DFT results

[r²SCAN+rVV10] H/Ge(110) surface, H-covered everywhere but the reaction site, reaction F* + H* → HF(g) (recombinative desorption) at two top atoms that face each other across a trough (Ge-F and Sn-H), 1.36 nm² surface cell (remark: this method missed its lab check on barriers): activation barrier = 1.18 eV, reverse barrier (from the adsorbed products) = 0.02 eV, overall barrier (largest rise from any state to a later one, desorption included) = 1.77 eV
[rev-vdW-DF2//r²SCAN+rVV10] (001) surface of SnF₄, ligand transfer F* + GeCl4 → Cl* + GeFCl3, which hands Cl to a top Sn atom (originally bonded to 6 F), 1.65 nm² surface cell (remark: r2SCAN+rVV10 missed its lab check on barriers): activation barrier (from the adsorbed state) = 0.84 eV, transition-state energy (relative to the separated reactants) = 0.58 eV, reverse barrier (from the adsorbed products) = 1.16 eV, overall barrier (largest rise from any state to a later one, desorption included) = 0.84 eV
[r²SCAN+rVV10] silicon (100) surface in the 2×1 reconstruction with one fluorine atom at each end of every dimer, etch step (*Si)2(*SiF)SiF + CF2(g) → (*Si)(*SiF)SiF-CF2-*Si (CF2 inserting into the Si-Si back bond), 1.18 nm² surface cell (remark: this method missed its lab check on barriers; a barrierless path may exist; a lower path may exist): activation barrier (from the adsorbed state) = 0.20 eV, transition-state energy (relative to the separated reactants) = -0.13 eV, reverse barrier = 1.69 eV, overall barrier (largest rise from any state to a later one) = 0.20 eV
[RPBE//r²SCAN+rVV10] (100) surface of LiF, ligand transfer F* + Htfac → tfac* + HF (tfac = trifluoroacetylacetonate), which hands tfac to a top Li atom (originally bonded to 5 F), 1.18 nm² surface cell (remark: r2SCAN+rVV10 missed its lab check on barriers; a higher saddle may lie on the way; a lower path may exist; the barrier may be largely the molecule's release from another site; the saddle may be that of another motion): activation barrier (from the adsorbed state) = 1.50 eV, transition-state energy (relative to the separated reactants) = 1.95 eV, reverse barrier (from the adsorbed products) = 0.20 eV
[PBE0-D3(BJ) on r²SCAN+rVV10 geometries] silicon (amorphous, hydrogenated, 10 at.% H, cell formula H₁₂Si₁₀₈), reaction Si-Si + H2S → Si-SH + H-Si of one molecule with one Si-Si bond, at the bond giving the lowest saddle point located (remark: barely checked against measurements; a learned potential made the glass; probably about 0.2 eV too low, to judge by coupled cluster on molecules): activation barrier (from the molecule's lowest state beside the bond) = 0.80 eV
[RPBE//r²SCAN+rVV10] pristine α-Al₂O₃(11̄02), etch step *Al + *OH + HF(g) → *Al-F + H2O(g) (HF turning OH into H2O; once the site has reacted with 1 HF), 1.22 nm² surface cell (remark: not checked against measurements; a lower path may exist): activation barrier (from the adsorbed state) = 0.83 eV, transition-state energy (relative to the separated reactants) = -0.01 eV, reverse barrier (from the adsorbed products) = 0.31 eV
[r²SCAN+rVV10] HfOF₂ (amorphous), ligand transfer F* + Sn(acac)2 → acac* + SnF(acac), which hands acac to a top Hf atom (originally bonded to 6 F), 1.39 nm² surface cell (remark: this method missed its lab check on barriers; a lower path may exist; one site of one small amorphous model): activation barrier (from the adsorbed state) = 0.19 eV, transition-state energy (relative to the separated reactants) = -1.14 eV, reverse barrier (from the adsorbed products) = 0.64 eV
[RPBE//r²SCAN+rVV10] (011̄2) surface of InF₃, ligand transfer F* + Al(C2H5)3 → C2H5* + AlF(C2H5)2, which hands C2H5 to a top In atom (originally bonded to 6 F), 1.17 nm² surface cell (remark: r2SCAN+rVV10 missed its lab check on barriers; a lower path may exist; the saddle may be that of another motion): activation barrier (from the adsorbed state) = 0.40 eV, transition-state energy (relative to the separated reactants) = -0.55 eV, reverse barrier (from the adsorbed products) = 0.40 eV
[ωB97M-V//r²SCAN+rVV10] bare monoclinic HfO2(-111), etch step Cl2(g) → Cl (on 1 Hf and 1 O) + Cl (on 1 Hf), with the surface's Hf-O parted (Cl2 breaking its Cl-Cl bond), 1.31 nm² cell (remark: not checked against measurements; a higher saddle may lie on the way; the saddle covers only a later part of the step): activation barrier (from the adsorbed state) = 0.18 eV, transition-state energy (relative to the separated reactants) = -0.32 eV
[RPBE//r²SCAN+rVV10] Ge(110), with one F on each top Ge atom, etch step (*Ge)GeF3 + *Ge-F → *Ge + *Ge + GeF4(g) (GeF4 leaving, with a neighbour's F; once the site has reacted with 2 F2), 1.36 nm² cell (remark: r2SCAN+rVV10 missed its lab check on barriers): activation barrier = 0.58 eV
[RPBE//r²SCAN+rVV10] β-Si₃N₄(0001) slab capped with 6.0 NH₂/nm² and 6.0 NH/nm², etch step (*N)2(*NH)SiBr + HF(g) → (*N)2SiBrF···*NH2 (HF adding across the Si-N back bond (to *NH)), 1.50 nm² surface cell (remark: r2SCAN+rVV10 missed its lab check on barriers; a higher saddle may lie on the way): activation barrier (from the adsorbed state) = 1.84 eV
[r²SCAN+rVV10] clean Si(001)-2×1, reaction PH3(g) → PH2* + H* (dissociative adsorption) at neighbouring atoms of two dimers in one row (bare Ge and bare Ge), 2.36 nm² cell (remark: this method missed its lab check on barriers; a state with two lone dangling bonds may have a lower, spin-polarized form; the adsorbed state is at another site): activation barrier (from the adsorbed state) = 0.84 eV